DFT results

PBEsol ΔSCF on r2SCAN+rVV10 geometries predicts that an O atom (in C5H8O2; bonded to C, and to Si of the surface; accepting an H bond from O) of reacted acetylacetone (enol) (turned into C6H11O2 (with CH3 from the slab, on Si)) on α-cristobalite SiO2(101) with 2.4 OSiMe3 and 2.4 OH per nm² (coverage 0.61 per nm²) (remark: not checked against measurements; one of several forms of this termination; other products may be lower) has an O 1s core-level shift vs. C-bonded O in gaseous Hacac of -0.65 eV.
r2SCAN on HSE06 geometries predicts that interstitial H next to interstitial N in wurtzite AlN (space group P63mc) (charge -1, spin 1/2, about Cs symmetry, nucleus: N with 1 H at 1.01 Å and 3 Al at 1.78 to 1.95 Å, part of the defect, 2.0 Å from the atom with the most spin) (remark: this charge is never the stable one) has a ¹⁴N NQCC of 3.76 MHz and a spin density integrated over the atom's Voronoi cell of 0.174 electrons.
HSE06 on r2SCAN geometries gives a Ga atom (bonded to 4 O; 2.75 Å from the defect) at interstitial H (charge -1; as a hydroxyl; nearest metals Zn at 2.5 Å, Ga at 2.8 Å, In at 2.8 Å, In at 3.0 Å and In at 3.0 Å) in a-InGaZnO (In:Ga:Zn = 2:1:1) (remark: such values missed their lab check; a learned potential made the glass; it may ionize in a larger cell; metals trap two of the electrons, and in HSE06 such forms are almost never as stable as charge +1) a nuclear quadrupole coupling constant C_Q of ⁷¹Ga of -19.4 MHz.
collision theory for hard spheres 5 Å across gives the gas-phase insertion Co(tmeda)Cl2 + SiCl2 → Co(SiCl3)(tmeda)Cl (tmeda: tetramethylethylenediamine) (remark: not checked against measurements; no saddle was found, and the real rate may be far lower; may be far slower at low pressure) a log10 of an upper limit on the rate constant (cm³ molecule⁻¹ s⁻¹) at 100 °C in the high-pressure limit of -9.6, a log10 of an upper limit on the rate constant (cm³ molecule⁻¹ s⁻¹) at 200 °C in the high-pressure limit of -9.5, a log10 of an upper limit on the rate constant (cm³ molecule⁻¹ s⁻¹) at 300 °C in the high-pressure limit of -9.5 and a log10 of an upper limit on the rate constant (cm³ molecule⁻¹ s⁻¹) at 400 °C in the high-pressure limit of -9.5.
transition-state theory on rev-vdW-DF2//r2SCAN+rVV10 predicts that MoOCl4 adsorbed on a full inhibitor layer of pyridine (bound by pyridine → C5H4N* + ½ H2; 4.7 per nm²) on clean (110) surface of tungsten (1.48 nm² supercell, gas pressure 10 Pa) (remark: not checked against measurements; each molecule is taken to wait as the bound ion; the adsorbed precursor is ionized, so this holds only at about one per cell; with estimated vibrations) has a log10 θeq of the intact molecule at 400 °C, neglecting reactions of 0.0.
r²SCAN predicts that an O atom (neighbours Zn at 2.03 Å (which has 5 O), In at 2.04 Å (4 O), In at 2.13 Å (5 O); 2.52 Å from the defect) at an O vacancy (charge +2; the missing O was bonded to 3 In; nearest metals In at 2.2 Å, In at 2.3 Å, In at 2.6 Å, Ga at 3.3 Å and Zn at 3.7 Å) in reduced-density amorphous InGaZnO4 (ρ = 4.75 g cm⁻³) (remark: not checked against measurements; a learned potential made the glass; includes a lasting rearrangement of the glass; without the cell's charged background, about 0.2 eV higher per unit of positive charge; with the core hole its sign may differ) has an initial-state oxygen 1s core-electron binding energy minus its mean value in the film without defects of 0.57 eV and an O 1s BE shift (initial state only, same atom, defective minus pristine) of 0.90 eV.
transition-state theory on r2SCAN+rVV10 predicts that the reaction AlEt3 → AlEt2* + Et* (AlEt3 = triethylaluminium) at a full inhibitor layer of butanethiol (bound by BuSH → C4H9S* + ½ H2; 5.9 per nm²), less one molecule per cell, on clean (110) surface of molybdenum (1.54 nm² supercell, gas pressure 10 Pa) (remark: not checked against measurements; from a constrained structure, not a true saddle; the inhibitors move aside, over an unknown barrier; the top may be a constrained point on the way into the layer; with estimated vibrations) has a log10 A (s⁻¹), reaction from the adsorbed state, 250 °C of 11.1 and a log10(k/s⁻¹) from the adsorbed state at 250 °C of -18.3.
HSE06 (partly with r2SCAN force constants) + T-matrix and Boltzmann transport gives Mg-site Co (Co_{Mg}) in rock-salt MgO (1×10²⁰ cm⁻³ of defects in the +1 charge state, neglecting phonon-carrier scattering) (remark: the same calculation in r2SCAN missed its lab check on dopants that give free carriers; the defect's scattering is probably a little low) a κ_lat at room temperature with the defect modeled as a pure force-constant perturbation of 49.2 W m⁻¹ K⁻¹.